SnTiMn2 (P4/mmm, no. 123)
functional: r2SCAN
shortest Mn–Sn distance: 2.80 Å
shortest Mn–Ti distance: 2.80 Å

Fe5Co3 (I4/mmm)
functional: r2SCAN
shortest Fe–Co distance: 2.45 Å
shortest Fe–Fe bond length: 2.46 Å

SnCdMg2Cl8 (P2/m, no. 10)
functional: r2SCAN+rVV10
shortest Mg–Cl distance: 2.51 Å
shortest Cd–Cl distance: 2.60 Å
shortest Sn–Cl distance: 2.78 Å

TCP (Amm2, no. 38)
functional: r2SCAN
shortest P–O distance: 1.51 Å
shortest Ca–O distance: 2.26 Å

Pd2Nb5 (I4/mmm, no. 139)
functional: r2SCAN
shortest Nb–Pd distance: 2.72 Å
shortest Nb–Nb bond length: 2.85 Å

Ru2RbCs3O8 (P-3m1, no. 164)
functional: r2SCAN
shortest Ru–O distance: 1.75 Å
shortest Rb–O distance: 2.77 Å
shortest Cs–O distance: 2.88 Å

YHfPt (P4/nmm)
functional: r2SCAN
shortest Hf–Pt distance: 2.69 Å
shortest Y–Pt distance: 2.84 Å

VRu2Ir (P1)
functional: r2SCAN
shortest V–Ru distance: 2.58 Å
shortest V–Ir distance: 2.62 Å

Sc2LaSi4 (Immm, no. 71)
functional: r2SCAN
shortest Si–Si bond length: 2.40 Å
shortest Sc–Si distance: 2.73 Å
shortest La–Si distance: 3.10 Å

Ag16Sr6N (Im-3m, no. 229)
functional: r2SCAN
shortest Sr–N distance: 2.64 Å
shortest Ag–Ag bond length: 2.81 Å

WMnF6 (R-3, no. 148)
functional: r2SCAN+U
shortest W–F distance: 1.98 Å
shortest Mn–F distance: 2.11 Å

Ce3LiNa4Se8 (R-3m, no. 166)
functional: r2SCAN+rVV10
shortest Ce–Se distance: 2.87 Å
shortest Li–Se distance: 2.90 Å
shortest Na–Se distance: 2.99 Å

Ti4NbRu (C2/m)
functional: r2SCAN
shortest Ti–Ru distance: 2.56 Å
shortest Ti–Nb distance: 2.79 Å

Y3Cu2Zn4 (C2/m)
functional: r2SCAN
shortest Cu–Zn distance: 2.50 Å
shortest Y–Zn distance: 3.00 Å
shortest Y–Cu distance: 3.02 Å

AuTh2 (I4/mcm, no. 140)
functional: r2SCAN
shortest Au–Au bond length: 3.02 Å
shortest Th–Au distance: 3.19 Å

Zn2YGe (P4/mmm, no. 123)
functional: r2SCAN
shortest Y–Ge distance: 2.91 Å
shortest Zn–Zn bond length: 2.91 Å